DFT results

Q: What does optB88-vdW//r2SCAN+rVV10 give for a full inhibitor layer of trichloro(propyl)silane (bound by Si(nPr)Cl3 → SiC3H7Cl2* + Cl*) on clean TiN(100) (surface cell area 1.78 nm², 1.7 molecules nm⁻²) (remark: r2SCAN+rVV10 missed its lab check on layers' densities and losses; its electronic state is in doubt)?
A: The layer-averaged reaction energy per molecule is -2.38 eV and the reaction energy for returning the most weakly bound molecule to the layer is -2.33 eV.

Task: estimate the RPBE//r2SCAN+rVV10 result for a full inhibitor layer of pivalic acid (bound by tBuCOOH → C5H9O2* + ½ H2) on bare Ru(0001) (1.57 nm² cell, 3.8 molecules per nm²) (remark: r2SCAN+rVV10 missed its lab check on layers' densities and losses).
Answer: layer-averaged reaction energy per molecule 0.36 eV and reaction energy for returning the most weakly bound molecule to the layer 1.53 eV

Q: What does ωB97M-V//r2SCAN+rVV10 give for a full inhibitor layer of tris(dimethylamino)(methyl)silane (bound by SiMe(NMe2)3 + H* → SiC5H15N2* + C2H7N) on amorphous HfO2 with 6.7 OH per 100 Å² of surface (surface cell area 1.19 nm², 1.7 molecules nm⁻²) (remark: r2SCAN+rVV10 missed its lab check on layers' densities and losses; one patch of a glass that a learned potential made; this layer may not form)?
A: The layer-averaged reaction energy per molecule is -1.50 eV and the reaction energy for returning the most weakly bound molecule to the layer is -1.58 eV.

Task: estimate the r2SCAN+rVV10 result for a full inhibitor layer of butanethiol (bound by BuSH + OH* → C4H9S* + H2O) on amorphous SiO2 with 4.1 OH per 100 Å² of surface (surface cell area 1.45 nm², 3.4 molecules nm⁻²) (remark: this method missed its lab check on layers' densities and losses; one patch of a glass that a learned potential made; the full layer is unfavourable at 200 °C and 100 Pa; the slab has a lower form; this layer may not form).
Answer: layer-averaged reaction energy per molecule 0.38 eV and reaction energy for returning the most weakly bound molecule to the layer 0.73 eV

Task: estimate the r2SCAN+rVV10 result for a full inhibitor layer of butyltrihydroxysilane (bound by Si(nBu)(OH)3 + NH2* → SiC4H11O3* + NH3) on a-Si3N4 with an areal density of 4.3 per nm² for NH2 and 4.3 per nm² for NH (surface cell area 1.16 nm², 3.4 molecules nm⁻²) (remark: this method missed its lab check on layers' densities and losses; one patch of a glass that a learned potential made; the slab has a lower form).
Answer: layer-averaged reaction energy per molecule -1.52 eV and reaction energy for returning the most weakly bound molecule to the layer -1.62 eV

Q: What does ωB97M-V//r2SCAN+rVV10 give for a full inhibitor layer of (dimethylamino)dimethyl(3,3,3-trifluoropropyl)silane (bound by SiMe2(C2H4CF3)(NMe2) + H* → SiC5H10F3* + C2H7N) on amorphous Al2O3 with 7.2 OH per 100 Å² of surface (surface cell area 1.11 nm², 1.8 molecules nm⁻²) (remark: r2SCAN+rVV10 missed its lab check on layers' densities and losses; one patch of a glass that a learned potential made; the slab has a lower form)?
A: The layer-averaged reaction energy per molecule is -1.34 eV and the reaction energy for returning the most weakly bound molecule to the layer is -1.35 eV.

Q: What does RPBE//r2SCAN+rVV10 give for a full inhibitor layer of aniline (bound by aniline → C6H6N* + ½ H2) on clean Cu(100) (surface cell area 1.01 nm², 3.9 molecules nm⁻²) (remark: r2SCAN+rVV10 missed its lab check on layers' densities and losses)?
A: The layer-averaged reaction energy per molecule is 0.81 eV and the reaction energy for returning the most weakly bound molecule to the layer is 0.67 eV.

Q: What does rev-vdW-DF2//r2SCAN+rVV10 give for a full inhibitor layer of methoxytrimethylsilane (bound by SiMe3(OMe) → SiC4H11O* + ½ H2) on clean W(110) (surface cell area 1.48 nm², 2.7 molecules nm⁻²) (remark: r2SCAN+rVV10 missed its lab check on layers' densities and losses; a molecule has in effect broken)?
A: The layer-averaged reaction energy per molecule is -1.03 eV and the reaction energy for returning the most weakly bound molecule to the layer is -0.85 eV.

Task: estimate the RPBE//r2SCAN+rVV10 result for a full inhibitor layer of (dimethylamino)trimethylsilane (bound by SiMe3(NMe2) + H* → SiC3H9* + C2H7N) on model ruthenium native oxide, disordered RuO2 on Ru(0001), OH density 3.8 per nm² (surface cell area 1.57 nm², 2.5 molecules nm⁻²) (remark: r2SCAN+rVV10 missed its lab check on layers' densities and losses; its electronic state is in doubt; one patch of a glass that a learned potential made).
Answer: layer-averaged reaction energy per molecule -0.06 eV and reaction energy for returning the most weakly bound molecule to the layer 0.23 eV

Q: What does optB88-vdW//r2SCAN+rVV10 give for a full inhibitor layer of 1,3-diisopropylimidazol-2-ylidene (bound by IiPr → C9H15N2* + ½ H2) on clean Mo(110) (surface cell area 1.54 nm², 2.0 molecules nm⁻²) (remark: r2SCAN+rVV10 missed its lab check on layers' densities and losses)?
A: The layer-averaged reaction energy per molecule is -2.61 eV and the reaction energy for returning the most weakly bound molecule to the layer is -2.11 eV.

Task: estimate the rev-vdW-DF2//r2SCAN+rVV10 result for a full inhibitor layer of (dimethylamino)trimethylsilane (bound by SiMe3(NMe2) + H* → SiC3H9* + C2H7N) on native copper oxide modeled as Cu2O(100) with 5.6 bridging OH nm⁻² (surface cell area 1.43 nm², 2.8 molecules nm⁻²) (remark: r2SCAN+rVV10 missed its lab check on layers' densities and losses).
Answer: layer-averaged reaction energy per molecule -0.81 eV and reaction energy for returning the most weakly bound molecule to the layer -0.77 eV

Task: estimate the ωB97M-V//r2SCAN+rVV10 result for a full inhibitor layer of (dimethylamino)trimethylsilane (bound by SiMe3(NMe2) + H* → SiC3H9* + C2H7N) on amorphous MoO3 slab with a surface OH density of 4.1 per nm², modeling the native oxide on molybdenum (surface cell area 1.46 nm², 2.7 molecules nm⁻²) (remark: r2SCAN+rVV10 missed its lab check on layers' densities and losses; one patch of a glass that a learned potential made).
Answer: layer-averaged reaction energy per molecule -0.85 eV and reaction energy for returning the most weakly bound molecule to the layer -0.51 eV

Task: estimate the rev-vdW-DF2//r2SCAN+rVV10 result for a full inhibitor layer of 3-hexyne (bound by hexyne → C6H9* + H*) on bare C54-TiSi2(001) (1.57 nm² cell, 2.6 molecules per nm²) (remark: r2SCAN+rVV10 missed its lab check on layers' densities and losses; the slab has a lower form).
Answer: layer-averaged reaction energy per molecule -2.25 eV and reaction energy for returning the most weakly bound molecule to the layer -2.41 eV

Q: What does ωB97M-V//r2SCAN+rVV10 give for a full inhibitor layer of (dimethylamino)trimethylsilane (bound by SiMe3(NMe2) + H* → SiC3H9* + C2H7N) on amorphous Ta2O5 with 4.7 OH per 100 Å² of surface (surface cell area 1.27 nm², 3.9 molecules nm⁻²) (remark: r2SCAN+rVV10 missed its lab check on layers' densities and losses; one patch of a glass that a learned potential made; the slab has a lower form)?
A: The layer-averaged reaction energy per molecule is -1.10 eV and the reaction energy for returning the most weakly bound molecule to the layer is -0.87 eV.

Q: What does RPBE//r2SCAN+rVV10 give for a full inhibitor layer of aniline (bound by aniline → C6H6N* + ½ H2) on clean NiAl(110) (surface cell area 0.92 nm², 4.3 molecules nm⁻²) (remark: r2SCAN+rVV10 missed its lab check on layers' densities and losses)?
A: The layer-averaged reaction energy per molecule is 0.69 eV and the reaction energy for returning the most weakly bound molecule to the layer is 0.85 eV.